| crystal | space group | system | method | calculated Eg [eV] | observed |
|---|---|---|---|---|---|
| 2H-SiC | - | shear strain of +3% between the [1-100] and [0001] directions | r²SCAN | 2.58 | unstrained SiC (2H, P63mc): band gap = 3.2 eV |
| orthorhombic Ta-Nb-Au compound TaNb3Au2 | Amm2 | using the TaMo3Au2 cell parameters | HISS | 0.00 | - |
| triclinic zirconium tantalum niobium oxide (Zr2TaNb5O12) | P1 | - | DD-RSH-CAM | 2.34 | - |
| TeS2 | R-3m | - | HSE | 0.78 | - |